When ordered Cd0.5Zn0.5S (P3m1, no. 156) is calculated with r2SCAN, the computed band gap is 1.8 eV. When BaLaSi2 (Cmcm, no. 63) is calculated with HISS, the computed band gap is 0.0 eV. We ran PBEsol on TiPdPtGa (F-43m, no. 216) and found that its density of states within about 0.2 eV of the Fermi level is 0.775 states/eV per atom and its mean Fermi velocity is 3.136 10⁵ m/s. We ran r2SCAN on In4NSbPAs (Cm) (+1.5% uniaxial strain along [010]) (remark: without LO-TO splitting) and found that its highest zone-center phonon frequency is 497 cm⁻¹. We ran PET-OMAD-S (machine-learned potential) on TaAu (P4/nmm, no. 129) (remark: without LO-TO splitting) and found that its highest zone-center phonon frequency is 176 cm⁻¹. We ran HSE06+D3(BJ) on Hf2TiSe6 (R-3, no. 148) (+3% biaxial strain in the (0001) plane) and found that its computed smallest direct gap is 1.068 eV, its energy relative to the unstrained cell is 18.69 meV/atom and its mean in-plane stress, positive in tension is 4.200 GPa. We ran r2SCAN+D3(BJ)-ATM on BiSbAlS4Br (Cm) (-2.4% biaxial strain in the (001) plane) and found that its volume is 23 Å³ per atom. When ordered Si0.5Ge0.5 (I2_12_12_1, no. 24) is calculated with LDA, the formation energy is 0.0 eV per atom. We ran rev-vdW-DF2 on InAl3PSb3 (R3m, no. 160) and found that its hole mass (harmonic mean over directions) is 0.155 m_e. When Li2BaCaBi2 (P-3m1) is calculated with PBEsol, the volume is 28 Å³ per atom. When Pt2B (P6_3/mmc, no. 194) (+2.25% biaxial strain in the (0001) plane) is calculated with PET-OMat-S (machine-learned potential) (remark: without LO-TO splitting), the highest zone-center phonon frequency is 424 cm⁻¹. We ran LDA on InGaAl4Te6 (Cm, no. 8) and found that its mean electron effective mass is 0.23 electron masses.